Calculated properties

compound, space group, functional, shear modulus [GPa], Young's modulus [GPa], Poisson ratio, density [g/cm³], hydrostatic bulk modulus [GPa], universal anisotropy index
rhombohedral Ga2PdPt2, R-3m, DFT-r2SCAN, 52.6, 144, 0.37, 14.2, 175, 2.0
orthorhombic Ir4La3P4, Immm, DFT-r2SCAN, 78.7, 201, 0.28, 10.6, 150, 0.08
AgPb2Br5, C2/c, r²SCAN+rVV10, 11.1, 30.1, 0.36, 6.62, 34.7, 0.56
Pd5BiAs, P4/mmm, DFT-r2SCAN, 25.0, 70.8, 0.42, 11.4, 140, 0.72
Y2FeAuC, P4/mmm, DFT-r2SCAN, 58.8, 150, 0.27, 7.93, 109, 0.83
Sr3NiTa2O9, P-3m1, r²SCAN+U, 89.5, 227, 0.27, 7.17, 164, 0.00
LiLa2OsO6, P21/c, DFT-r2SCAN, 57.3, 146, 0.27, 7.63, 102, 0.48
tetragonal BiScSe, P4/nmm, r²SCAN+rVV10, 35.1, 87.0, 0.24, 7.31, 54.6, 0.80
monoclinic CoO6Sr2W, -, r²SCAN+U, 65.1, 170, 0.31, 6.83, 149, 0.22
cubic CrGaRuTi, F-43m, DFT-r2SCAN, 101, 256, 0.26, 7.96, 181, 0.32
hexagonal AlB8Mg2Ta, P6/mmm, DFT-r2SCAN, 159, 375, 0.18, 5.20, 189, 1.9
VIrZn2, F-43m, DFT-r2SCAN, 36.3, 103, 0.41, 11.5, 200, 25
rhombohedral Au4Mg2SrY, R-3m, DFT-r2SCAN, 25.0, 66.1, 0.32, 9.23, 57.8, 0.42
orthorhombic Bi2O9W2, Pbcn, DFT-r2SCAN, 52.3, 125, 0.20, 8.73, 67.7, 0.20
monoclinic K3NpO4(OH)2·2H2O, P2_1/c, DFT-r2SCAN, 16.0, 41.5, 0.30, 3.71, 33.7, 0.29
hexagonal Pt3Tl2, P6_3/mmc, DFT-r2SCAN, 48.9, 130, 0.33, 16.8, 126, 0.69
tetragonal As2NiZr, P4/nmm, DFT-r2SCAN, 64.5, 168, 0.30, 7.65, 138, 0.11
BaMnO(BO3), Pnma, r²SCAN+U, 40.0, 105, 0.31, 4.96, 91.5, 1.1
NiSbSe, P213, DFT-r2SCAN, 53.0, 134, 0.27, 7.59, 95.3, 0.09
cubic AlCoPtZn, F-43m, DFT-r2SCAN, 72.2, 190, 0.32, 10.9, 173, 1.3
tetragonal Ca2ClFeO3, P4/nmm, r²SCAN+U, 45.2, 111, 0.23, 3.61, 57.8, 1.3
orthorhombic Te5Ti, Cmcm, r²SCAN+rVV10, 12.3, 31.9, 0.29, 5.94, 22.2, 14
Ca2Au3Ga4Sn, P-4m2, DFT-r2SCAN, 21.8, 59.7, 0.37, 8.50, 76.2, 0.21
orthorhombic Au2SiY, Pnma, DFT-r2SCAN, 52.0, 136, 0.31, 11.2, 121, 0.10
monoclinic Ca3MgP, P2_1/m, r²SCAN+rVV10, 19.6, 48.9, 0.25, 1.93, 32.1, 0.40
monoclinic Au4Ga2Y3, C2/m, DFT-r2SCAN, 41.3, 109, 0.32, 10.5, 94.9, 0.36
orthorhombic CuLaPdY, Amm2, DFT-r2SCAN, 19.8, 54.2, 0.37, 6.96, 68.2, 0.22
tetragonal CoNi3, I4/mmm, DFT-r2SCAN, 105, 272, 0.29, 9.22, 218, 1.1
MgZr12Al3, P4/mmm, DFT-r2SCAN, 54.4, 137, 0.26, 5.84, 96.7, 0.55
monoclinic InSb2Se, Pm, r²SCAN+rVV10, 19.7, 50.7, 0.29, 6.37, 37.9, 1.2
tetragonal CuNiSi2Sr, I-4m2, DFT-r2SCAN, 55.5, 139, 0.25, 5.26, 92.6, 0.35
rhombohedral Mg2PtZn3, R-3m, DFT-r2SCAN, 61.8, 155, 0.25, 7.66, 103, 0.30